First-principles data

At the harmonic transition-state theory on rev-vdW-DF2 level, the reaction CHCHCHCHC* → CHCCHCHC* + H* on Ru(10-11) (remark: this method missed its lab check on barriers; the saddle is mainly another motion than the bond's breaking) shows a log10 of the forward rate constant in s⁻¹ at 200 °C of 5.1, a log10 of the forward rate constant in s⁻¹ at 300 °C of 6.4, a log10 of the forward rate constant in s⁻¹ at 400 °C of 7.4 and a 300 °C reverse rate constant per site at unit coverages, log10(k/s⁻¹) of 4.5.

At the r2SCAN + Kubo-Greenwood on PBEsol geometries level, H atoms randomly occupying interstitial sites in Mo in Im3̄m (12.0 per 100 lattice sites, atoms at rest, averaged over directions) (remark: not checked against measurements) shows a residual electrical resistivity of 9.7 μΩ·cm and a residual resistivity per unit defect concentration of 0.81 μΩ cm per % of sites.

At the HSE level, oxygen vacancy in amorphous indium–gallium–zinc oxide (In:Ga:Zn atomic ratio 5:1:3) (mean over samples) (remark: a learned potential made the glass; not checked against measurements; the RPA puts such levels lower in energy; some of its traps are shallow in r2SCAN, and may ionise in a larger cell) shows a defect level +2/0 below EC (positive = below the CBM), with each charge state at its minimum-energy site of -0.49 eV.

At the r²SCAN level, an O atom (bonded to 3 In; 3.04 Å from the defect) at an O vacancy holding one H (charge +1; as H on metal; the missing O was bonded to 3 In; nearest metals In at 1.9 Å, In at 2.3 Å, In at 2.4 Å, In at 3.4 Å and In at 4.0 Å) in am-In₂O₃ (remark: such values missed their lab check; a learned potential made the glass) shows a ¹⁷O quadrupolar coupling constant C_Q of 4.59 MHz and a η (EFG) of 0.45.

At the r2SCAN+rVV10 level, Ga substituting for Al at the 180° domain wall on (213̄0) in wurtzite AlN (an IDB* with a kink every 2½ cells, whose step moves those kinks, charge 0, one defect per 82 Å² of wall) shows a shortest Ga bond length at the most stable site at the domain wall of 1.94 Å, a Bader atomic charge of Ga in the minimum-energy configuration at the domain wall of 1.66 e, a minimum Ga bond length in the lower-energy domain of 1.94 Å and a Ga Bader charge in the more stable domain of 1.66 e.

According to optB88-vdW//rev-vdW-DF2, the reaction TaCl* → Ta* + Cl* on N-terminated ε-TaN(10-11) (remark: the same calculation in rev-vdW-DF2 missed its lab check) has an Ea from the adsorbed reactant of 0.73 eV.

According to rev-vdW-DF2, the CH₂NCH₂ adsorbate on the mixed molybdenum/nitrogen termination of beta-Mo₂N(001) (remark: this method missed its lab check; the program warned about an electronic state) has an E_form (ref. CH₄(g), NH₃(g), H₂(g)) of 0.93 eV.

At the r²SCAN level, an In atom (neighbours O at 2.05, 2.11, 2.17, 2.18 and 2.25 Å; nearest metal Zn at 3.09 Å; 4.02 Å from the defect) at interstitial H (charge 0; as H on metal; nearest metals In at 2.0 Å, Ga at 2.1 Å, Ga at 2.7 Å, Ga at 2.7 Å and In at 2.8 Å) in amorphous InGaZnO4 (cooled at 3 K/ps) (remark: a learned potential made the glass; the structure isn't a minimum in HSE06; this form is never the stable one in HSE06) shows a site-projected s spin magnetisation (PAW sphere) of -0.001 electrons, a spin-up minus spin-down p occupancy of the atom's PAW sphere of 0.000 electrons and a d contribution to the atomic spin moment inside the PAW sphere of 0.001 electrons.

At the rev-vdW-DF2 level, CH₃CH₂CHCH₂(ads) on Rh(211) shows a shortest C–Rh bond length between adsorbate and surface of 2.11 Å, a shortest H–Rh bond length between adsorbate and surface of 1.97 Å and a longest carbon-carbon bond length in the adsorbate of 1.53 Å.

At the r2SCAN + Boltzmann transport with a constant mean free path level, the barium aluminum silicide BaAl₂Si₂ in I4/mmm (r2SCAN structure) (remark: this method missed its lab check) shows an apparent Hall density at T = 295 K based on the magnitude of the average RH of 0.603 ×10²² cm⁻³ and a μH/λ at 295 K (mean free path λ in nm) of 2.65 cm² V⁻¹ s⁻¹.

According to RPBE on rescaled r2SCAN geometries, WSi2 in I4/mmm (remark: not checked against measurements) has an area-normalised bulk conductance in the ballistic limit ([110] direction, 300 K) of 0.133 ×10¹⁵ S/m².

At the PBE0-D3(BJ)//ωB97X-D3(BJ) level, dissociative electron ionisation of an isolated Ta(O)H molecule into TaH⁺, atomic oxygen and 2 outgoing electrons (remark: not checked against measurements; a ground state's spin is unsure) shows a thermochemical onset at 0 K of 15.20 eV.

According to ωB97M-V/C-PCM//B3LYP-D4, the cleavage of the Si–N bond by H₃PO₄ in water for the Si(NH₂)₃-N(CH₃)SiH₃ cluster model of SiCN (3 further explicit waters, etchant at 1 mol/L, associative path) (remark: this method missed its lab check) has a ΔGRC relative to isolated reactants (T = 25 °C) of -4.7 kJ/mol, a ΔG‡(TS1) vs. separated reactants (Si–O formation + H transfer, 25 °C) of 22.2 kJ/mol, a Gibbs free energy of the first intermediate (adduct) relative to the separated reactants at 25 °C of -54.6 kJ/mol, a ΔG(TS2, 2 H transfers) vs. separated reactants at 25 °C of 7.1 kJ/mol, a ΔG(IM2) relative to isolated reactants (adduct, T = 25 °C) of -9.9 kJ/mol and a free energy at 25 °C of the third activated complex (2 hydrogen transfers) with the separated reactants taken as zero of 0.1 kJ/mol.

According to r2SCAN + T-matrix and Boltzmann transport, an O-on-As substitution in aluminum arsenide AlAs (charge -1, O relaxed off the site, no free-carrier scattering, 1e20 defects/cm³) (remark: this method missed its lab check on dopants that give free carriers; the defect's scattering is probably a little low) has a κph at room temperature for a 20 nm phonon-boundary scattering length of 6.31 W m-1 K-1, a κph at room temperature for a 100 nm phonon-boundary scattering length of 12.2 W m-1 K-1 and a κph at room temperature for a 1000 nm phonon-boundary scattering length of 20.6 W m-1 K-1.

According to r²SCAN, nickel interstitial in amorphous SiO₂ (charge +1, mean over cells' lowest sites) (remark: this method missed its lab check; a learned potential made the glass) has a d_min(Ni–X), X = any neighbouring atom of 2.03 Å.

At the transition-state theory on r2SCAN+rVV10 level, the reaction O-SiPh(OMe)2* + H2O → O-SiPh(OH)(OMe)* + MeOH (co-reactant's ligand exchange; following O-H* + SiPh(OMe)3 → O-SiPh(OMe)2* + MeOH; the grafted Si is bonded to one O of the surface) on α-cristobalite SiO₂(101) with single silanols (one OH per surface Si) at 4.9 per nm² (1.63 nm² cell) (remark: this method missed its lab check on barriers; a higher saddle may lie on the way) shows a log10 of the gas-surface reaction rate in s⁻¹ per free site at a reactant gas pressure of 1 Torr and 100 °C of -4.6, a log10 of the gas-surface reaction rate in s⁻¹ per free site at a reactant gas pressure of 1 Torr and 200 °C of -3.5, a log10 of the gas-surface reaction rate in s⁻¹ per free site at a reactant gas pressure of 1 Torr and 300 °C of -2.9, a log10 of the gas-surface reaction rate in s⁻¹ per free site at a reactant gas pressure of 1 Torr and 400 °C of -2.4, a log10 k (s⁻¹) for barrier crossing from the adsorbed state, 100 °C of -3.8 and a log10 k (s⁻¹) for barrier crossing from the adsorbed state, 200 °C of -0.7.